Simulation summary

Task: estimate the DFT (LDA) result for Hf2N2Se (space group Immm, no. 71) (remark: doubtful: it includes the strain energy of another functional's geometry).
Answer: structural energy difference relative to the P-3m1 form 64.78 meV per atom

Q: What does DFT (LDA) give for SrAg2Se2 (space group R-3m, no. 166) (remark: doubtful: it includes the strain energy of another functional's geometry)?
A: The structural energy difference relative to the P-3m1 form is 72.38 meV per atom.

Task: estimate the AM05 result for Sc3C2 (space group R-3c) (remark: doubtful: it includes the strain energy of another functional's geometry).
Answer: structural energy difference relative to the P-3m1 form 17.48 meV per atom

Q: What does DFT (r2SCAN) give for Hf2N (space group I4_1/amd, no. 141)?
A: The structural energy difference relative to the P-3m1 form is 42.53 meV per atom.

Q: What does MACE-MPA-0 (machine-learned potential) give for β-Nb2C (space group P-31m, no. 162)?
A: The structural energy difference relative to the P-3m1 form is 17.75 meV per atom.

Task: estimate the HISS result for La2O3 (space group R-3, no. 148) (remark: doubtful: it includes the strain energy of another functional's geometry).
Answer: structural energy difference relative to the P-3m1 form 96.85 meV per atom

Q: What does optB88-vdW give for MgZn2O3 (space group Imm2, no. 44)?
A: The structural energy difference relative to the P-3m1 form is 8.99 meV per atom.

Q: What does TPSSh give for ScAgTe2 (space group P-4m2, no. 115) (remark: doubtful: it includes the strain energy of another functional's geometry)?
A: The structural energy difference relative to the P-3m1 form is 83.17 meV per atom.

Q: What does hybrid DFT (HSE06) give for TiW2 (space group Fd-3m, no. 227) (remark: doubtful: it includes the strain energy of another functional's geometry)?
A: The structural energy difference relative to the P-3m1 form is 92.82 meV per atom.